Crystal; Space group; Case; Method; Result
HfBa3O5; I4/mcm; -; SevenNet-0 (machine-learned potential); B0 57 GPa
Al4SnZnO8; C2/m; biaxially strained by +0.75% in the (001) plane; GGA-PBEsol; "lattice parameter a 10.16 Å; unit-cell edge length b 6.064 Å; c lattice constant 5.797 Å; theoretical density 4.668 g/cm³; mean NN distance 1.899 Å; shortest Sn–neighbor distance in the first coordination shell 2.281 Å"
In2O; Pn-3m; -; revPBE; D(E) averaged from about 0.2 eV below to about 0.2 eV above EF 0.538 states/eV per atom
PtZrP2Br2; Pm; -; PBE+D3(BJ); Br-site bond distance averaged over the first neighbor shell 2.669 Å